Simulation summary

- HfTiNb14 (space group Cmmm): r2SCAN meta-GGA imaginary dielectric function ε2 (interband only) at 3 eV 18, imaginary dielectric function ε2 (interband only) at 5 eV 17
- Zr3PtAu2Al3 (space group P-62m): r2SCAN meta-GGA absorptive part ε2 of the interband dielectric function averaged from 800 to 2500 nm 33
- YAgS2 (space group Pnma): HSE06 hybrid DFT calculated smallest direct band-gap energy Eg,dir 1.83 eV, calculated Eg (with SOC) 1.79 eV
- V2Pt9Ag (space group P4/mmm): r2SCAN meta-GGA formation energy per atom -0.38 eV per atom
- LaTi(PO4)2 (space group C2): HSE06 hybrid DFT largest unsigned sphere-projected magnetic moment among titanium sites 0.69 Bohr magnetons
- CaSbF5 (space group Cc): r²SCAN+SOC valence-band spin splitting Δv 1 meV, conduction-band spin splitting 11 meV, spin-splitting strength α in the conduction band 0.23 eV Å
- Sc2Ni4Ga3 (space group Cmce): r2SCAN meta-GGA number of electrons in occupied 3d states per Sc atom 1.8, EF-referenced center of mass of the occupied Sc 3d partial DOS -2.21 eV, number of electrons in occupied 3d states per Ni atom 8.9, EF-referenced center of mass of the occupied Ni 3d partial DOS -2.09 eV, number of electrons in occupied 4s states per Ga atom 1.2, EF-referenced center of mass of the occupied Ga 4s partial DOS -7.26 eV
- Cs4NaPu3Br12 (space group Im-3m): HSE06 hybrid DFT calculated E_gap 0.00 eV
- Ni3(BO3)2 kotoite: r²SCAN+U electron effective mass me* along the b direction 6.8 m0
- Cs2BaCeF8 (space group I-4m2): r2SCAN meta-GGA calculated E_gap 2.92 eV
- C6H2N14O4 (space group P21/c): r²SCAN+rVV10 shifted to the HSE06 gap refractive index for 589 nm light polarised at an angle of 39° to the a-axis 1.74, n (E ∥ b, λ = 589 nm) 1.89, 589 nm refractive index for polarization 27° off the c-axis 2.12
- Ba4LaTiNb3O15 (space group P3m1): HSE06 hybrid DFT calculated smallest direct band-gap energy Eg,dir 4.20 eV, calculated Eg (with SOC) 4.15 eV
- Na4PuO5 (space group I4/m): r²SCAN+U number of electrons in occupied 6d states per Pu atom 1.7, mean energy of the filled plutonium 6d states measured from the valence band edge -3.37 eV, number of electrons in occupied 5f states per Pu atom 4.7, mean energy of the filled plutonium 5f states measured from the valence band edge -1.95 eV, number of electrons in occupied 2p states per O atom 4.8, mean energy of the filled oxygen 2p states measured from the valence band edge -2.28 eV
- Sr3SnBr8 (space group C222): r²SCAN+rVV10 formation energy per atom -1.95 eV per atom
- BaZnSnF6 (space group P3): HSE06 hybrid DFT calculated E_gap 5.44 eV
- LiCaRuF6 (space group P-31c): r2SCAN meta-GGA Ru magnetic moment 0.65 Bohr magnetons
- YNi5P2 (space group Immm): r2SCAN meta-GGA unscreened Drude plasma energy 3.24 eV, smallest principal value of unscreened ħω_p 2.98 eV, ħω of the lowest plasmon 19.11 eV, −ε1/ε2 at 633 nm 0.24, absorptance averaged over the solar spectrum in the opaque limit 44 %, T_lum (film thickness 10 nm) 33 %
- TiNiRhPt (space group Pmmm): r2SCAN meta-GGA formation energy per atom -0.76 eV per atom
- Pd9CuAl2 (space group P4/mmm): r2SCAN meta-GGA ħω_p 4.33 eV, root-mean-square Fermi velocity 3.43 ×10⁵ m/s, product of electrical resistivity ρ and carrier mean free path λ 10.6 ×10⁻¹⁶ Ω m², lowest plasma frequency ωp 3.96 eV, maximum plasma frequency 4.50 eV, ρλ along the most favorable axis 10.2 ×10⁻¹⁶ Ω m²
- C2PN3Cl4 (space group Cmcm): r²SCAN+SOC valence-band spin splitting Δv 0.00 meV, valence-band spin-splitting coefficient α 0.00 eV Å, conduction-band spin splitting 0.00 meV, spin-splitting strength α in the conduction band 0.00 eV Å
- Y6AuIn5 (space group Cmmm): r2SCAN meta-GGA K0 66 GPa
- Tm5Sb3 (space group Pnma): r²SCAN+rVV10 DOS(EF) 0.62 per eV per atom
- TaWS4 (space group Amm2): r²SCAN+rVV10 nearest-neighbour W–S distance 2.41 angstrom, nearest-neighbour Ta–S distance 2.44 angstrom
- MnNiRhPt (space group Pmmm): r2SCAN meta-GGA formation energy per atom -0.33 eV per atom
- Ti6AlGe3 (space group Cmcm): r2SCAN meta-GGA Bader volume averaged over Ti sites 12.7 Å³, Bader volume averaged over Al sites 18.6 Å³, Bader volume averaged over Ge sites 22.5 Å³
- Ba3Bi2TeO9 (space group P-3c1): r²SCAN shifted to the HSE06 gap+SOC refractive index at 589 nm (E ⊥ c) 2.43, index of refraction along c at a wavelength of 589 nm 2.36
- MgNiSn4 (space group I4/mcm), tin-119 Mössbauer spectra: r2SCAN meta-GGA Sn Mössbauer isomer shift with respect to CaSnO3 or SnO2 2.47 mm/s, Sn Mössbauer ΔEQ 0.38 mm/s, electric field gradient Vzz at Sn -4.35 ×10²¹ V/m², asymmetry parameter η of the Sn EFG tensor 0.59
- SrCaFeSnO6 (space group F-43m), tin-119 Mössbauer spectra: r2SCAN meta-GGA Sn Mössbauer isomer shift with respect to CaSnO3 or SnO2 0.11 mm/s, Sn Mössbauer ΔEQ 0.00 mm/s
- Ba2BiV2O7(PO4) (space group P21/c): r2SCAN meta-GGA Bader volume averaged over Ba sites 23.6 Å³, Bader volume averaged over Bi sites 17.0 Å³, Bader volume averaged over V sites 7.5 Å³, Bader volume averaged over P sites 3.0 Å³, Bader volume averaged over O sites 15.5 Å³
- Ba2TiIrO6 (space group Fm-3m): r2SCAN meta-GGA nearest-neighbour Ti–O distance 1.98 angstrom, nearest-neighbour Ir–O distance 2.02 angstrom, nearest-neighbour Ba–O distance 2.83 angstrom
- C22H14N2 (space group P-1): r²SCAN+rVV10 K0 13 GPa
- SiO2 (space group Pmma): r2SCAN meta-GGA effective hole mass parallel to a 1.0 m0, mh* along c 2.0 m0